First-principles data

tetragonal Mo$_2$CoNi (No. 139) by PBEsol -> theoretical energy gap 0.0 eV
SnGe3Se8 (C2) by PBEsol -> E$_{form}$ -0.2 eV per atom
orthorhombic Sc$_3$InGaN$_5$ (No. 44) by LDA -> directional harmonic mean hole mass ⟨1/m$_h$*⟩⁻¹ 0.477 m_e
SrNi2Si (Pmmn), (100) surface, 4.0 Å film by LDA -> N(E) within ~0.2 eV of E$_F$ 0.441 states/eV per atom
hexagonal Ca$_2$Ni$_{12}$P$_7$ (No. 174), Te dopant on a P site (Te$_{P}$) (9-fold site), 1-in-14 replacement by PBEsol (remark: doubtful: the average over energy may be far from the value at the Fermi level itself, and can even change the other way) -> N(E) within ~0.4 eV of E$_F$ 0.543 states/eV per atom
tetragonal BaPt$_4$Al$_4$ (No. 87), (101) facet, thickness t = 8.2 Å by PET-MAD-S 1.6 (machine-learned potential) -> specific surface energy 1.5 J/m^2
TlCoCl3 (P63/mmc) by PBEsol+SOC -> total magnetic moment per atom 0.6 μB/atom
MnAsS$_4$, neutral S-on-As antisite (S$_{As}$) in a sheet, 36 atoms per supercell, pure elements as reference by r2SCAN -> ΔE$_f$ 1.6 eV
trigonal V$_3$WAl$_2$C$_2$ (No. 156) by PBEsol -> min. optical phonon freq. at Γ (imag. as negative) 90.42 cm-1
tetragonal CuInTe$_2$ (No. 122), Sr dopant on an In site (Sr$_{In}$), 1-in-8 replacement by r2SCAN -> ⟨d$_{NN}$⟩ (dopant site, 4-fold coordination) 3.115 Å, relative change in volume per atom 2.173 %
orthorhombic Pd$_4$Ag$_3$AuZn$_2$ (No. 38) by SG4 -> N(E) within ~0.4 eV of E$_F$ 0.274 states/eV per atom, ΔH$_{mix}$ relative to Pd$_2$Au$_2$Zn (I4/mmm) and Pd$_2$Ag$_2$Zn (I4/mmm) -10.19 meV/atom
tetragonal Cd$_3$Se$_2$Te (No. 119), neutral Se monovacancy (V$_{Se}$), supercell of 30 atoms by r2SCAN0 -> theoretical widest DOS gap near the Fermi level E$_F$ 2.774 eV, theoretical HOMO-LUMO gap 2.774 eV
rhombohedral Ba$_3$SeO$_6$ (No. 148) by r2SCAN -> theoretical widest DOS gap near the Fermi level E$_F$ 3.401 eV, theoretical HOMO-LUMO gap 3.401 eV
V3Ru2Fe2 (R-3m), (0001) surface, 5.9 Å film by r2SCAN+rVV10 (remark: doubtful) -> specific surface energy 3.0 J/m^2
Cs2CoSiO4 (Cmc21), Al substituting for Si, 1 in 4 by r2SCAN -> total spin magnetic moment of the cell 13 μB, maximum spin magnetic moment on a single atom 2.657 μB
tetragonal RhPd$_{12}$Ag$_3$ (No. 123) by r2SCAN (remark: doubtful) -> N(E) within ~0.4 eV of E$_F$ 0.970 states/eV per atom, spin polarization around the Fermi energy -27.49 %
trigonal Al$_2$BPAs$_2$ (No. 156), (11$\bar{2}$0) facet, thickness t = 7.5 Å by vdW-DF -> EA 4.2 eV
monoclinic In$_2$Al$_2$Ga$_2$Te$_5$Se (No. 8) by HSE06+D3 -> ΔH$_{mix}$ relative to In$_2$Ga$_4$Te$_5$Se (Cm) and In$_2$Al$_4$Te$_5$Se (Cm) 1.498 meV/atom
cubic Pd$_3$In (No. 221), Bi dopant on an In site (Bi$_{In}$), 1-in-8 replacement by HSE06 -> N(E) within ~0.4 eV of E$_F$ 0.491 states/eV per atom
tetragonal Ta$_3$Pd$_2$ (No. 139), neutral Ta monovacancy (V$_{Ta}$) (next to 5 Pd and 9 Ta), Pd-rich case, periodic cell with 25 atoms by HSE06 (remark: doubtful: it includes the strain energy of another functional's geometry) -> ΔE$_f$ 2.7 eV
MgYNi2Ga2 (P-3m1), (10-10) surface, 10.8 Å film by PBEsol -> N(E) within ~0.2 eV of E$_F$ 0.677 states/eV per atom
orthorhombic Ta$_3$B$_4$ (No. 71) by HSE06 -> N(E) within ~0.4 eV of E$_F$ 0.226 states/eV per atom
YScAgCu, (110) film, about 10 Å thick, with La for the outermost Y by LDA -> N(E) within ~0.2 eV of E$_F$ 0.946 states/eV per atom
RuCoCu2 (P4/mmm) by PBEsol -> E$_{form}$ 0.3 eV per atom
tetragonal MgNbGa$_2$ (No. 123), neutral Mg monovacancy (V$_{Mg}$), 32 atoms per supercell, pure elements as reference by HSE06 (remark: doubtful: it includes the strain energy of another functional's geometry) -> ΔE$_f$ 0.4 eV
A15 Nb3Si (Pm-3n), Mo substituting for Si, 1 in 8 by MGGAC -> N(E) within ~0.4 eV of E$_F$ 0.893 states/eV per atom
trigonal In$_2$Al$_2$P$_3$As (No. 156), (11$\bar{2}$0) facet, thickness t = 6.1 Å by sX-LDA -> theoretical minimum direct energy gap 1.552 eV
hexagonal SrHf$_3$As$_4$ (No. 194) by r2SCAN+D3(BJ) -> N(E) within ~0.4 eV of E$_F$ 0.325 states/eV per atom
tetragonal Sc$_5$IrZn$_4$ (No. 123), Lu dopant on a Sc site (Lu$_{Sc}$) (site 1 of 3), 1-in-20 replacement by optPBE-vdW -> N(E) within ~0.4 eV of E$_F$ 0.755 states/eV per atom
orthorhombic Ru$_3$Co$_2$NiCu$_2$ (No. 21), Pd dopant on a Co site (Pd$_{Co}$) (site 2 of 2), 1-in-8 replacement by r2SCAN -> unit cell dimension a 5.205 Å, b-axis lattice constant 7.289 Å, c lattice constant 5.197 Å, ⟨d$_{NN}$⟩ (dopant site, 12-fold coordination) 2.642 Å, relative change in volume per atom 1.074 %
orthorhombic Ti$_6$CoCu$_5$ (No. 35), (010) facet, thickness t = 6.5 Å by r2SCAN -> specific surface energy 1.8 J/m^2
tetragonal Y$_2$CuZn$_4$Ga$_3$ (No. 115) by HSE06 -> N(E) within ~0.4 eV of E$_F$ 0.277 states/eV per atom